Calculated properties

DFT (r2SCAN) run on m-HfO2, N–Ti complex (N_i–Ti_Hf), net magnetization 1 μB (q = -2), 0 μB (q = -3), metastable geometry for q = -2 (remark: one charge is never the lowest (negative U); the same atoms are lower as another defect; such values missed their lab check) finished: full width at half maximum of the emission band at 0 K for electron capture at charge -2 = 0.46 eV
hybrid DFT (HSE06) run on m-ZrO2, Zr-site Fe (Fe_Zr), charge -2, spin 2, about C1 symmetry, nucleus: O with 2 Zr at 2.00 to 2.03 Å and 1 Fe at 2.15 Å, 2.15 Å from the atom with the most spin finished: ¹⁷O hyperfine coupling (A_xx + A_yy + A_zz)/3 = -8.97 MHz, ¹⁷O anisotropic hfi parameter (A∥ − a)/2 = -1.93 MHz, electric quadrupole interaction constant eQV_zz/h of O-17 = -0.42 MHz, EFG asymmetry (V_xx − V_yy)/V_zz = 0.45, N↑ − N↓ in the atom's Voronoi cell = 0.049 electrons, spin-up minus spin-down s occupation in the atom's PAW sphere = 0.004 electrons
harmonic transition-state theory on rev-vdW-DF2 run on the reaction SiH3Cl* → SiH2Cl* + H* on Ni-terminated δ-Ni2Si(100) (axes b < a < c) precovered with 5.7 Cl per nm², 1.05 nm² cell (remark: this method missed its lab check on clean surfaces' barriers; the layer rearranges into a higher form than its reference, and a lower one may exist; the barrier may be too high, as the path starts above the reactants' lowest state) finished: log10 of the forward rate constant in s⁻¹ at 200 °C = 9.2, log10 of the forward rate constant in s⁻¹ at 300 °C = 9.9, log10 of the forward rate constant in s⁻¹ at 400 °C = 10.4
DFT (r2SCAN) run on amorphous In-Ga-Zn-O (In:Ga:Zn = 1:2:1), O atom (bonded to 1 In, 1 Ga and 1 Zn at 1.81 to 2.14 Å), melt-quench model no. 7, without defects (remark: such values missed their lab check; a learned potential made the glass) finished: ¹⁷O QCC (C_Q) = 5.37 MHz, electric-field-gradient (EFG) asymmetry η = 0.14
r2SCAN+rVV10//rev-vdW-DF2 run on Ir(CH2CHCH2)3 adsorbed on NH-precovered Ir(111) with 3.7 NH per nm², 1.61 nm² surface supercell (remark: the same calculation in rev-vdW-DF2 missed its lab check on clean surfaces; the layer rearranges into a lower form than its reference; the search may have missed a lower arrangement of the layer) finished: E_ads (negative if bound) = -1.08 eV
DD-PBE0 on HSE06 geometries run on diamond (C), Be–vacancy pair (V_C–Be_C), charge -3, spin 1/2, about Cs symmetry, nucleus: C with 3 C at 1.51 to 1.53 Å and 1 Be at 1.78 Å, 2.96 Å from the atom with the most spin, mean of 2 alike finished: isotropic ¹³C hyperfine coupling constant = 42.5 MHz, b(¹³C) (where A∥ = a + 2b) = 7.49 MHz, N↑ − N↓ in the atom's Voronoi cell = 0.064 electrons
DFT (r2SCAN) run on amorphous oxide of Ga and Zn in the atomic ratio 1:2, O atom (bonded to 2 Ga and 1 Zn at 1.87 to 1.98 Å), melt-quench model no. 4, without defects (remark: such values missed their lab check; a learned potential made the glass) finished: ¹⁷O QCC (C_Q) = 3.78 MHz, electric-field-gradient (EFG) asymmetry η = 0.60
DFT (r2SCAN) run on IrO2 [P42/mnm, no. 136], iron impurity atoms dissolved, rich limits from the elemental reference phases or the onset of spontaneous vacancy formation, neglecting secondary compound phases (remark: this method missed its lab check; this route is in doubt) finished: equilibrium E_a for Ir-vacancy-assisted diffusion from the ground-state site, Ir-rich = 8.79 eV, equilibrium activation energy Q for diffusion via Ir vacancies in the O-rich limit, measured from its lowest-energy site = 5.93 eV
binary-encounter-Bethe (BEB) theory on G0W0 levels//ωB97X-D3(BJ) run on gaseous SH(NEtMe), name: (ethylmethylamido)hydridosulfur (remark: not checked against measurements) finished: total electron-impact ionization cross section at 70 eV = 15.5 Å², total electron-impact ionization cross section at 100 eV = 14.9 Å², total electron-impact ionization cross section at 200 eV = 11.7 Å², total electron-impact ionization cross section at 500 eV = 6.74 Å², total electron-impact ionization cross section at 1000 eV = 4.06 Å²
DFT-PBEsol run on InGaZnO4 (amorphous, surface OH: 6.9 nm⁻²), band of the symmetric C-H stretch of CH3 bonded to Al (2 modes per cell) at the reacting site before the step O-H* + O-AlMe2* → (O)2AlMe* + CH4 (earlier: AlMe3 monomer binds at O-H and loses Me as CH4), 1.2 nm² supercell (remark: not checked against measurements; one small patch, and a learned potential made the glass; rough, from few k-points) finished: I_IR per cell (in-plane, x + y) = 66 km/mol
rev-vdW-DF2 run on hydroxylated α-Al2O3(0001), with 15.3 bridging OH per nm², band of the O-H stretch of weakly hydrogen-bonded OH bonded to two Al (the higher in wavenumber of 2 such; 2 modes per cell) at the reacting site after the step Ru(chd)(CO)3 → Ru(chd)(CO)2* + CO (chd = 1,3-cyclohexadiene), 1.4 nm² cell (remark: the product may have lower forms) finished: average bond length for the stretching mode = 0.968 Å
transition-state theory on r2SCAN+rVV10 run on otherwise clean GaAs(001)-β2(2×4), reaction AsH2C(CH3)3(g) + CH3* → AsHC(CH3)3* + CH4(g) (exchange with a surface group; the molecule's H atom bonds to the surface group's C atom, and the rest of the molecule stays on the surface) at a surface Ga atom at the trench's edge, a neighbouring As bears H, 2.55 nm² cell (remark: not checked against measurements) finished: log10[k(400 °C)/s⁻¹], starting from the adsorbed state = 1.5, log10[k(550 °C)/s⁻¹], starting from the adsorbed state = 3.5, log10[k(700 °C)/s⁻¹], starting from the adsorbed state = 4.9